First-principles data

Calculations on LuNbO8ScTa (P2) with DFT-PBEsol yield an alloy formation enthalpy from the P2 parent compounds LuScTa2O8 and LuScNb2O8 of -0.626 meV per atom.